{"compound": "c-silicon", "system": "germanium on a lattice site neighboring a silicon self-interstitial, charge +1, spin 1/2, about Cs symmetry, nucleus: Si with 6 Si at 2.41 to 2.53 Å, part of the defect and with the most spin", "method": "HSE06", "remark": "this charge is never the stable one; the isotropic part lacks core polarization", "²⁹Si a_iso [MHz]": -76.1, "A_dip(²⁹Si) (A∥ = A_iso + 2A_dip) [MHz]": -29.6}
{"compound": "4H-silicon carbide", "system": "substitutional nitrogen on the carbon site neighboring a missing carbon atom, 4H polytype, charge 0, spin 1/2, on the hexagonal site of C and the quasi-cubic site of C, about Cs symmetry, nucleus: Si with 4 C at 1.87 to 1.90 Å, 3.06 Å from the atom with the most spin, mean of 2 alike", "method": "DD-PBE0 on HSE06 geometries", "remark": "rough, as it's sensitive to the k-mesh; the isotropic part lacks core polarization", "²⁹Si a_iso [MHz]": -5.56, "A_dip(²⁹Si) (A∥ = A_iso + 2A_dip) [MHz]": -2.49}